Simulation summary

* orthorhombic W2C(010)/monoclinic Nb2Se(001) stack: r2SCAN+rVV10 ideal work of separation 2.87 J/m2, shortest interfacial contact distance 2.13 angstrom, work function of the film minus that of the substrate 1.13 eV